In4Al4N2AsP5 (Imm2, no. 44) / r2SCAN / mixing energy relative to In2Al2NAs3 and In2Al2NP3 in the Amm2 structure: 4.161 meV per atom